First-principles data

Q: What does r²SCAN+rVV10 give for a cluster of 5 Au atoms on adsorbate-free Si(100) in the p(2×2) buckled-dimer reconstruction (lowest flat-lying form)?
A: The min. d(Au–Au), intracluster is 2.70 angstrom, the shortest bond length to surface Si is 2.33 angstrom, the q_B(cluster) is -2.13 e, the net Hirshfeld spin moment of the cluster is 0.0 Bohr magnetons and the adhesion energy relative to the free cluster frozen in its supported geometry (positive = bound) is 11.50 eV.

Q: What does r²SCAN+rVV10 give for polar orthorhombic (Pca21) Hf0.5Zr0.5O2 with La on 6.25% of the cation sites and compensating vacancies on 1.56% of the O sites ((111) film at -2% biaxial strain, one quasi-random Hf15Zr15La2O63 cell, uniform polarization reversal with oxygen crossing the cation planes, through Pbcm)?
A: The volume per cation at the transition state is 32.96 Å^3 and the calculated bandgap energy (at the transition state) is 3.93 eV.

Q: What does HSE06 give for carbon ad-atom on a free-standing InSe sheet one layer thick (remark: the defect holds the carrier little better than the perfect sheet does; the same atoms are lower as another defect; such values missed their lab check)?
A: The transition level ε(2+/+) measured from the VBM is -0.67 eV, the transition level ε(2+/+) measured down from the CBM is 2.94 eV and the (+2/+1) charge transition level relative to the vacuum level is -7.11 eV.

Task: estimate the r²SCAN + Boltzmann transport with a constant mean free path result for Os₃Sn₇ [Im-3m] (r2SCAN structure) (remark: this method missed its lab check).
Answer: ordinary Hall coefficient R_0 in the weak-field limit at 295 K (negative for electron-like carriers) 10.6 ×10⁻¹⁰ m³/C

Q: What does RPBE//rev-vdW-DF2 give for the reaction BHBr2* → BHBr* + Br* on W(110)?
A: The barrier height from the adsorbed reactant to the transition state is 0.08 eV and the saddle-point energy with respect to the gaseous reactant is -1.71 eV.

Task: estimate the r2SCAN result for O at the Σ9 (111)/(-1-15)[1-10] asymmetric tilt grain boundary in fcc Cu (1.0 solute atoms per nm²) (remark: this method missed its lab check; a lower structure may exist).
Answer: lowest segregation energy E_seg,min with respect to the most stable solute site in bulk Cu (negative if bound) -0.83 eV

Task: estimate the rev-vdW-DF2 result for the reaction CH3C(O)O* → CH2C(O)O* + H* on Ru(10-11).
Answer: C–H distance in the transition state, breaking bond 1.51 angstrom, ν‡ (magnitude of the imaginary frequency, fixed slab) 865 cm^-1, net Bader charge of the adsorbate at the transition state -0.89 e and ZPE difference between transition state and initial state -0.16 eV

Task: estimate the r2SCAN result for F on O's site in amorphous InGaZnO4 (at an O site originally bonded to Ga at 1.86 Å, Ga at 1.90 Å, Zn at 2.06 Å, In at 2.29 Å, Fermi level at the conduction band minimum, against ½F2 and ½O2) (remark: a learned potential made the glass; not checked against measurements; one site in one model; the ion has left its site, so it's more like an interstitial near a neutral vacancy).
Answer: E^f (q = -1) 0.98 eV

Task: estimate the ωB97M-V//ωB97X-D3(BJ) result for the gas-phase fragmentation [C₃F₃]⁺ → [CF₂]⁺ + C₂F (parent molecule: trifluoropropargyl radical) (remark: not checked against measurements).
Answer: E_diss at 0 K 7.30 eV

Q: What does LAK on r²SCAN geometries give for Ge-substituted InAs (F-43m, 1.56% Ge occupancy on the As site, 2.8×10²⁰ cm⁻³) (periodic array of neutral dopants, at the undoped r2SCAN+rVV10 lattice, no spin-orbit coupling) (remark: the same calculation in HSE06 missed its lab check)?
A: The increase in the optical absorption threshold energy is 0.185 eV, the hole effective mass from the plasma frequency is 0.518 m₀ and the unscreened plasma energy ħω_p is 0.860 eV.

Q: What does HSE06-D3(BJ)//r²SCAN+rVV10 give for the reaction [C6H5O]* + MoCl5 → Cl* + [C6H5O]MoCl4 at a full inhibitor layer of phenol (bound by phenol + OH* → C6H5O* + H2O; 3.6 per nm²) on a-Al₂O₃ (7.2 OH/nm²) (1.11 nm² cell) (remark: not checked against measurements; from a constrained structure, not a true saddle; its electronic state is in doubt; one patch of a glass that a learned potential made; the constraint may raise the top; the products lie above the transition state; the slab has a lower form)?
A: The ΔE‡ relative to the separated reactants is 0.20 eV.

Task: estimate the r²SCAN+rVV10 result for hexagonal wurtzite GaN with a cation-site Mg fraction of 2.08% and an anion-site O fraction of 2.08% (stress-free, one quasi-random Ga47MgN47O cell) (remark: not checked against measurements).
Answer: unit-cell dimension a 3.180 angstrom and c-axis lattice constant 5.176 angstrom

Q: What does r2SCAN give for an O atom (neighbours Zn at 2.03 Å (which has 4 O), Zn at 2.03 Å (4 O), In at 2.13 Å (6 O), In at 2.25 Å (6 O)) in a-In–Ga–Zn–O with cation ratio In:Ga:Zn = 2:1:1 (defect-free, quenched sample 4) (remark: not checked against measurements; a learned potential made the glass)?
A: The O 1s XPS binding energy shift (initial-state approximation) referenced to the mean of all O sites in the defect-free film is -0.22 eV.

Task: estimate the ωB97M-V/SMD//B3LYP-D4 result for the aqueous cleavage of the Si-Si bond of SiF-Si at a corner of a ten-atom cage cut from silicon and capped with H, as on a (111) face (a cluster model of silicon) by HF (3 further explicit waters, etchant at 1 mol/L, associative path) (remark: this method missed its lab check).
Answer: Gibbs free energy of the reactant complex relative to the separated reactants at 25 °C 27.6 kJ mol⁻¹, Gibbs free energy of the first transition state (Si-F bond formation and 2 H transfers) relative to the separated reactants at 25 °C 54.3 kJ mol⁻¹, Gibbs energy change from the separated reactants to the first intermediate (adduct) at 25 °C 50.6 kJ mol⁻¹, Gibbs free energy change at 25 °C from the separated reactants to the second intermediate, with the bond broken and a new group bonded to the central atom 87.7 kJ mol⁻¹, G_rel of the 3rd TS (H transfer, T = 25 °C, zero at separated reactants) 100.1 kJ mol⁻¹ and ΔG(separated reactants → product complex) at 25 °C -55.3 kJ mol⁻¹

Q: What does r2SCAN give for an O atom (bonded to 2 In, 1 Ga and 1 Zn; 3.74 Å from the defect) at an O vacancy holding one H (charge +1; as H on metal; the missing O was bonded to 3 In and 1 Zn; nearest metals Zn at 1.8 Å, In at 2.2 Å, In at 2.3 Å, In at 2.5 Å and In at 3.6 Å) in amorphous In-Ga-Zn oxide (In:Ga:Zn = 5:1:3) (remark: not checked against measurements; a learned potential made the glass; without the cell's charged background, about 0.2 eV higher per unit of positive charge; with the core hole its sign may differ)?
A: The O 1s XPS binding energy shift (initial-state approximation) referenced to the mean of all O sites in the defect-free film is 0.80 eV and the O 1s binding energy shift in the initial-state approximation, relative to the same atom without the defect is 0.17 eV.

Task: estimate the r2SCAN result for titanium disilicide [Fddd] (C54 structure, axes b < a < c, in uniaxial strain normal to (100), lateral lattice held).
Answer: frequency of the softest non-translational phonon mode in a small supercell under 10.5% tensile strain (negative values denote imaginary modes) 3.14 THz

Q: What does ωB97M-V//r²SCAN+rVV10 give for the reaction O-H* + (O)2Hf(NEtMe)2* → (O)3Hf(NEtMe)* + HNEtMe (later ligand exchange; following O-H* + Hf(NEtMe)4 → O-Hf(NEtMe)3* + HNEtMe and then O-H* + O-Hf(NEtMe)3* → (O)2Hf(NEtMe)2* + HNEtMe; the grafted Hf is bonded to three O of the surface) on hydroxylated monoclinic HfO2(-111), with 2.3 terminal OH and 2.3 bridging OH per nm² (1.31 nm² cell) (remark: r2SCAN+rVV10 missed its lab check on barriers; a lower path may exist)?
A: The activation energy E_a is 1.32 eV, the reverse activation barrier measured from the adsorbed final state is 0.57 eV and the max(E_j − E_i) over all states i and later states j of the reaction path, including the desorbed state is 2.65 eV.

Task: estimate the CCSD(T)//ωB97X-D3(BJ) result for the gas-phase dissociative ionization e⁻ + SiEtF3 → SiEtF2 + F⁺ + 2 e⁻ (remark: not checked against measurements).
Answer: thermochemical threshold E_th(0 K) 24.42 eV

Task: estimate the HSE06 on r²SCAN geometries result for an O atom (bonded to 1 In, 1 Ga and 1 Zn at 1.84 to 2.09 Å) in a-In–Ga–Zn–O with cation ratio In:Ga:Zn = 4:2:3 (defect-free, quenched sample 2) (remark: such values missed their lab check; a learned potential made the glass).
Answer: electric quadrupole coupling constant C_Q of the O-17 nucleus 5.58 MHz

Task: estimate the rev-vdW-DF2 result for the *TaNI₂ + *H → *TaNI + *HI step over N-terminated ε-phase TaN(10-11) (remark: this method missed its lab check; only an estimate, as no saddle converged).
Answer: barrier height from the separately adsorbed reactants 2.48 eV

Q: What does HISS give for Pt_Si in 4H-silicon carbide (on the hexagonal site of Si, net spin 2 μB at charge 0 and 3 μB at charge -1) (remark: the spin is unsure; such values missed their lab check)?
A: The emission bandwidth at 0 K for electron capture by a center of charge 0 is 0.39 eV and the emission FWHM at 0 K for hole capture in charge state -1 is 0.36 eV.

Task: estimate the PBEsol result for W-for-Al substitution at the Σ5 (310)[001] symmetric tilt grain boundary in RhAl of CsCl type (one solute atom per 0.84 nm²) (remark: not checked against measurements).
Answer: Rice-Wang change in work of separation per solute atom, solute left in its as-cleaved position (negative if embrittling) 0.68 eV

Q: What does RPBE//r²SCAN+rVV10 give for the reaction N(g) → N(surface) on N-adsorbed Ir(111) (θ = 1.3 N/nm², initially adsorbate-free surface) (0.76 nm² cell) (remark: r2SCAN+rVV10 missed its lab check)?
A: The coverage-averaged reaction energy, 0 → this coverage is -4.90 eV.

Task: estimate the r²SCAN+rVV10//rev-vdW-DF2 result for adsorbed NH₃ on the Co/Si-terminated (110) surface of CoSi₂ (1.21 nm² cell) (remark: not checked against measurements).
Answer: average adsorption energy per adsorbate at a coverage of 0.8 nm⁻² (negative if bound) -1.14 eV, average adsorption energy per adsorbate at a coverage of 3.3 nm⁻² (negative if bound) -0.95 eV and average adsorption energy per adsorbate at a coverage of 4.9 nm⁻² (negative if bound) -0.78 eV